Simulation summary

Q: What does transition-state theory on r2SCAN+rVV10 give for the reaction HfCl4 → HfCl3* + Cl* at a full inhibitor layer of phenylphosphonic acid (bound by PhPO3H2 → PC6H6O3* + ½ H2; 2.0 per nm²) on bare W(110) surface (1.48 nm² surface unit cell, gas-phase pressure of 10 Pa) (remark: not checked against measurements; the product can fall back, so it assumes a further step that takes 1 s; with estimated vibrations)?
A: The log10 of net reaction events per site per second at 150 °C, disregarding competing reactions is -2.8, the log10 of net reaction events per site per second at 250 °C, disregarding competing reactions is -2.6 and the log10 of net reaction events per site per second at 350 °C, disregarding competing reactions is -4.2.

Task: estimate the transition-state theory on rev-vdW-DF2//r2SCAN+rVV10 result for the reaction MoH(C5H5)2* + H2 → MoH2(C5H5)2* + H* (with that H on an atom that held the fragment, and then MoC10H12 leaves to the gas) on amorphous TiO2 surface with an OH density of 4.1 nm⁻² and chemisorbed O-MoH(C5H5)2* formed when MoCp2H2 reacts at O-H* and releases H2 (1.46 nm² surface unit cell, gas-phase pressure of 10 Pa) (remark: not checked against measurements; an approximate top, which may be no true saddle; an upper limit; one patch of a glass that a learned potential made; with estimated vibrations).
Answer: log10 of net reaction events per site per second at 150 °C, disregarding competing reactions -4.6, log10 of net reaction events per site per second at 250 °C, disregarding competing reactions -3.0, log10 of net reaction events per site per second at 350 °C, disregarding competing reactions -1.8 and log10 of net reaction events per site per second at 450 °C, disregarding competing reactions -1.0

Q: What does transition-state theory on rev-vdW-DF2//r2SCAN+rVV10 give for the reaction Si(OH)(OtBu)3 → Si(OH)(OtBu)2* + OtBu* (Si(OH)(OtBu)3 = tris(tert-butoxy)(hydroxy)silane) at a full inhibitor layer of butanethiol (bound by BuSH → C4H9S* + ½ H2; 5.7 per nm²) on bare Ru(0001) surface (1.57 nm² surface unit cell, gas-phase pressure of 10 Pa) (remark: not checked against measurements; a surface atom is drawn up, over an unknown barrier; from a constrained structure, not a true saddle; the final products' energy is unknown; with estimated vibrations)?
A: The log10 of net reaction events per site per second at 150 °C, disregarding competing reactions is -84.1, the log10 of net reaction events per site per second at 250 °C, disregarding competing reactions is -68.8 and the log10 of net reaction events per site per second at 350 °C, disregarding competing reactions is -58.4.

Task: estimate the transition-state theory on HSE06-D3(BJ)//r2SCAN+rVV10 result for the reaction [C4H10O3Si]H* + Hf(NMe2)4 → [C4H10O3Si]Hf(NMe2)3* + HNMe2 (Hf(NMe2)4 = tetrakis(dimethylamido)hafnium) at a full inhibitor layer of butyltrihydroxysilane (bound by Si(nBu)(OH)3 + OH* → SiC4H11O3* + H2O; 4.2 per nm²) on a-HfO2 slab with 6.7 surface OH per nm² (1.19 nm² surface unit cell, gas-phase pressure of 10 Pa) (remark: not checked against measurements; one patch of a glass that a learned potential made; the reference layer relaxed to a lower form; with estimated vibrations).
Answer: log10 of net reaction events per site per second at 150 °C, disregarding competing reactions -2.5, log10 of net reaction events per site per second at 250 °C, disregarding competing reactions -3.2 and log10 of net reaction events per site per second at 350 °C, disregarding competing reactions -3.6

Task: estimate the transition-state theory on rev-vdW-DF2//r2SCAN+rVV10 result for the reaction Ru(C6H6)(chd) → C12H13Ru* + H* (by C-H scission; Ru(C6H6)(chd) = (benzene)(1,3-cyclohexadiene)ruthenium) at a full inhibitor layer of butanethiol (bound by BuSH → C4H9S* + ½ H2; 6.1 per nm²), less one molecule per cell, on bare Cu(111) surface (1.48 nm² surface unit cell, gas-phase pressure of 10 Pa) (remark: not checked against measurements; assumes that the H is carried off; with estimated vibrations).
Answer: log10 of net reaction events per site per second at 150 °C, disregarding competing reactions -28.9, log10 of net reaction events per site per second at 250 °C, disregarding competing reactions -23.5 and log10 of net reaction events per site per second at 350 °C, disregarding competing reactions -19.8

Q: What does transition-state theory on optB88-vdW//r2SCAN+rVV10 give for the reaction Hf(NEtMe)4 → Hf(NEtMe)3* + NEtMe* (Hf(NEtMe)4 = tetrakis(ethylmethylamido)hafnium) on amorphous Al2O3 bearing 7.2 fluorine atoms per square nanometer (2.22 nm² surface unit cell, gas-phase pressure of 10 Pa) (remark: r2SCAN+rVV10 missed its lab check on sticking probabilities; includes a rearrangement of the surface; one patch of a glass that a learned potential made; the slab has a lower form)?
A: The log10 of net reaction events per site per second at 150 °C, disregarding competing reactions is 3.0, the log10 of net reaction events per site per second at 250 °C, disregarding competing reactions is 4.0, the log10 of net reaction events per site per second at 350 °C, disregarding competing reactions is 4.0 and the log10 of net reaction events per site per second at 450 °C, disregarding competing reactions is 4.0.

Q: What does transition-state theory on optB88-vdW//r2SCAN+rVV10 give for the reaction [C4H9S]* + LaCp3 → C5H5* + [C4H9S]La(C5H5)2 (LaCp3 = tris(cyclopentadienyl)lanthanum) at a full inhibitor layer of butanethiol (bound by BuSH → C4H9S* + ½ H2; 5.6 per nm²) on clean TiN(100) (1.78 nm² surface unit cell, gas-phase pressure of 10 Pa) (remark: not checked against measurements; an inhibitor lifts off the surface, over an unknown barrier; from a constrained structure, not a true saddle; the final products' energy is unknown; the reference layer relaxed to a lower form; with estimated vibrations)?
A: The log10 of net reaction events per site per second at 150 °C, disregarding competing reactions is -47.0, the log10 of net reaction events per site per second at 250 °C, disregarding competing reactions is -38.3 and the log10 of net reaction events per site per second at 350 °C, disregarding competing reactions is -32.3.

Task: estimate the transition-state theory on r2SCAN+rVV10 result for the reaction Hf(NMe2)4 → HfC6H18N3* + C2H6N* (Hf(NMe2)4 = tetrakis(dimethylamido)hafnium) at a full inhibitor layer of aniline (bound by aniline → C6H6N* + ½ H2; 3.9 per nm²) on Mo(110)-(2×1)-O (0.5 ML, threefold hollow sites) (1.82 nm² surface unit cell, gas-phase pressure of 10 Pa) (remark: not checked against measurements; from a constrained structure, not a true saddle; the final products' energy is unknown; the inhibitors move aside, over an unknown barrier; with estimated vibrations).
Answer: log10 of net reaction events per site per second at 150 °C, disregarding competing reactions -49.3, log10 of net reaction events per site per second at 250 °C, disregarding competing reactions -41.3 and log10 of net reaction events per site per second at 350 °C, disregarding competing reactions -35.8